DFT results

Ga3AlO6 (space group #146)
functional: PBE
orientationally averaged effective hole mass (harmonic average): 1.496 m_e

m-hafnia, P = 6 GPa
functional: WC
remark: doubtful
orientationally averaged effective hole mass (harmonic average): 1.666 m_e

LuTa3O9 (space group #11), -2.25% biaxial (100) strain at constant perpendicular cell length
functional: PBEsol
remark: doubtful
orientationally averaged effective hole mass (harmonic average): 1.794 m_e

GaAlP2 (space group #160)
functional: PBEsol
orientationally averaged effective hole mass (harmonic average): 0.261 m_e

orthorhombic tridymite (silicon dioxide) (space group #20), +4.5% uniaxial strain parallel to [010]
functional: revPBE+D3(BJ)
remark: doubtful
orientationally averaged effective hole mass (harmonic average): 2.671 m_e

ZnSe (space group R3m)
functional: PBEsol
orientationally averaged effective hole mass (harmonic average): 0.232 m_e
experiment: ZnSe (zincblende, F-43m): hole mass = 0.6 m_e

Hf3GeO8 (space group P-43m)
functional: PBE
remark: doubtful
orientationally averaged effective hole mass (harmonic average): 2.721 m_e

HfZrTi2O8 (space group #6)
functional: r2SCAN
remark: doubtful
orientationally averaged effective hole mass (harmonic average): 1.862 m_e

Cu2InAlO4 (space group #164)
functional: RPBE
remark: doubtful
orientationally averaged effective hole mass (harmonic average): 3.687 m_e

SnGeSi2O8 (space group #47), shear strain of +2.25% between the [100] and [001] directions
functional: PBE
orientationally averaged effective hole mass (harmonic average): 1.525 m_e
elastic strain energy: 1.631 meV per atom
tangential stress: 2.403 GPa

InGaSe2, two-dimensional crystal, both in-plane lattice constants changed by -1.5%
functional: rev-vdW-DF2
orientationally averaged effective hole mass (harmonic average): 0.321 m_e

Mg3SSe2 (space group #187)
functional: LDA
orientationally averaged effective hole mass (harmonic average): 0.567 m_e

cubic BTO
functional: r2SCAN
remark: doubtful
orientationally averaged effective hole mass (harmonic average): 1.118 m_e

Sn3Si5 (space group Pm)
functional: r2SCAN
orientationally averaged effective hole mass (harmonic average): 0.145 m_e

Ga2NbSbO8 (space group #8)
functional: PBEsol
remark: doubtful
orientationally averaged effective hole mass (harmonic average): 7.218 m_e

silver sulfide bromide (space group #146)
functional: rSCAN
remark: doubtful
orientationally averaged effective hole mass (harmonic average): 2.155 m_e